Crystal & System & Theory & Remark & Result \\
\hline
hydrogen interstitial defect in a-Ga-Zn-O, Ga/Zn = 5/1 & mean over sites & r2SCAN + transition-state theory & a learned potential made the glass; not checked against measurements & common logarithm of the jump frequency in s⁻¹, lowest-barrier step from H on a metal to a hydroxyl group, charge -1, 100 °C -2.3; common logarithm of the jump frequency in s⁻¹, lowest-barrier step from H on a metal to a hydroxyl group, charge -1, 250 °C 2.1; common logarithm of the jump frequency in s⁻¹, lowest-barrier step from H on a metal to a hydroxyl group, charge -1, 400 °C 4.6 \\
alpha-gallium(III) nitride & Cu incorporated on the Ga sublattice, charge -1, spin 1/2, about Cs symmetry, nucleus: Cu with 4 N at 1.96 to 2.05 Å, part of the defect and with the most spin & DD-PBE0 on HSE06 geometries & - & atomic spin population (Voronoi partitioning) 0.675 electrons \\
freestanding (001)-oriented tetragonal Hf0.5Zr0.5O2 (P42/nmc) thin film with a thickness of 6 cation layers & indexed on a 3.6 × 3.6 × 5.2 Å cell, Hf and Zr in alternate planes, with 1 HF taken up on each face per 26 Å² cell & HSE06 on r2SCAN+rVV10 geometries & not checked against measurements; the film left that phase as it relaxed, and what it became depends on the search; sensitive to the arrangement of H & absolute value of the vacuum-level discontinuity across the film 0.00 eV \\
H-passivated Si(100)-2×1 surface made up of H–Si–Si–H dimers & band of the bend of SiH bonded to three Si (4 modes per cell) at the reacting site before the step Si-H* + HfCp(NMe2)3 → Si-Hf(C5H5)(NMe2)2* + HNMe2, 1.2 nm² cell & r2SCAN+rVV10 & - & harmonic vibrational frequency (intensity-weighted average) 618 cm⁻¹; harmonic vibrational frequency upon H-to-D isotopic substitution 458 cm⁻¹ \\
B20 RhSn & r2SCAN structure & GGA-PBEsol & - & ⟨vF⟩ 3.23 ×10⁵ m/s \\
gaseous WO(NH2) & name: amidooxotungsten & r2SCAN-D4//ωB97X-D3(BJ) & not checked against measurements; a ground state's spin is unsure & adiabatic IE 7.60 eV; AEA 0.96 eV; VDE (anion) 1.02 eV \\
180° domain wall on the (10-10) plane in wurtzite Al0.796Sc0.204N & the zigzag inversion boundary IDB*, one random arrangement of 216 sites & r2SCAN+rVV10 & - & avg. Al bond length, mid-domain 1.902 Å; avg. Sc bond length, mid-domain 2.067 Å; average length of the bonds formed by Al at the domain boundary 1.895 Å; average length of the bonds formed by Sc at the domain boundary 2.088 Å \\
oxygen vacancy (V_O) in the vicinity of the Al2O3/GaN(0001) interface & 1.1 Å into the amorphous Al2O3 from interface 1, the Ga face, (0001), of GaN against Al2O3, at a site bonded to 2 Al + 1 Ga & TASK & one site in one model; a metastable level in HSE06; includes a wider rearrangement of the stack; not converged with the cell's size; the same calculation in HSE06 missed its lab check & thermodynamic charge transition level ε(+1/0) referenced to the GaN valence band maximum 1.58 eV \\
HF adsorption on chlorinated rutile-phase TiO2(110) (2.6 Cl_t and 2.6 Cl_br per nm²) & coverage 0.87 per nm², intact & RPBE-D3//r2SCAN+rVV10 & not checked against measurements; depends on the slab's thickness & adsorption energy, defined as E(adsorbate/surface) − E(surface) − E(free adsorbate) -0.57 eV \\
SiO2/Si(001) & Si atom (bonded to 3 O at 1.62 to 1.64 Å and 1 Si at 2.57 Å; 1.3 Å from the defect's centre; 1.2 Å into the amorphous SiO2 from the interface) at an O vacancy (charge 0; 0.5 Å into the amorphous SiO2 from the interface) in a stack & HSE06 ΔSCF & atoms' shifts narrowly missed their lab check; one small model of the interface; the frozen core made Si's shifts 12% too large in test molecules & change in the same atom's Si 2p binding energy on introducing the defect -0.86 eV \\
gas-phase dissociative ionization e⁻ + C6F5 → C6F4 (SMILES Fc1c#cc(F)c(F)c1F) + F⁺ + 2 e⁻ & parent molecule: pentafluorophenyl radical & B2GP-PLYP-D3(BJ)//ωB97X-D3(BJ) & not checked against measurements & minimum energy thermochemically required for the reaction at 0 K 21.08 eV \\
bare Cu(111) surface & reaction Zr(NMe2)4 → Zr(NMe2)3* + NMe2* (Zr(NMe2)4 = tetrakis(dimethylamido)zirconium) at a full inhibitor layer of acetic acid (bound by AcOH → C2H3O2* + ½ H2; 6.7 per nm²), less one molecule per cell,, 1.48 nm² cell, gas at 10 Pa & transition-state theory on r2SCAN+rVV10 & not checked against measurements; a higher saddle may lie on the way; the inhibitors move aside, over an unknown barrier; the top may be a constrained point on the way into the layer; with estimated vibrations & log10(A / s⁻¹) for the reaction from the adsorbed state at 250 °C 9.2; log10 of the first-order rate constant for reaction of the adsorbed species, in s⁻¹, at 250 °C 8.7 \\